Calculated properties

An isolated sheet of Hf5S7Se3 (Cm) (1-layer-thick film) was studied in HSE06+D3(BJ), where its electron affinity (EA) equals 4.83 eV.
Substitutional indium on the aluminum site (10-fold site) in NiAl2 (I4/mmm) (site fraction 1/20) was studied in BEEF-vdW (remark: doubtful: it includes the strain energy of another functional's geometry), where its substitutional energy equals 0.84 eV.
CaYZn10 (Pmmm) was studied in r2SCAN, where its a-axis length equals 4.148 Å, its b-axis lattice constant equals 5.288 Å and its cell length c equals 9.195 Å.
A (10-10) slab of K2Pb2Ge2O7 (P-3) (t_film = 15.0 Å) was studied in HSE06, where its VBM depth below vacuum equals 5.60 eV.
silver iron sulfide (AgFeS2) (I-42d) was studied in PBEsol, where its maximum site-projected spin moment equals 2.817 μB.
Within r2SCAN, Cu2ZnGeTe2Se2 (Fmm2) is found to have a mean separation ⟨d⟩ between selenium and its 4 closest neighbors of 2.451 Å.
A (100) slab of AgIn2PSe2 (I-4m2) (t_film = 4.2 Å) was studied in HSE06, where its computed Eg^dir equals 1.166 eV.
Within PET-OMat-S (machine-learned potential), Rh3In2S2 (R-3m) is found to have a modulus of rigidity (Hill average) of 57.66 GPa, an E_VRH of 145.9 GPa, a C11 of 199.1 GPa, a C12 of 63.67 GPa, a C13 of 59.61 GPa and a C33 of 169.2 GPa.
Ba2Sr7 (P-3m1) was studied in TASK, where its density of states N(E) averaged over approximately EF ± 0.2 eV equals 1.318 states/eV per atom.
Within mBEEF, the (001) surface of RhBi2 (P21/c) (9.3 Å film) is found to have an E_vac − EF of 4.50 eV.
Within r2SCAN, a (0001) slab of Ti2Mo5 (R-3m) (t_film = 19.1 Å) is found to have a γ_surf of 3.37 J m⁻².
Within r2SCAN, Hf2WAl2Ga (C2/m) is found to have a calculated density of 10.66 g/cc, a mean NN distance of 2.768 Å, an a-axis length of 9.042 Å, a b-axis lattice constant of 5.253 Å, a cell length c of 5.297 Å and a β (conventional cell) of 124.7 deg.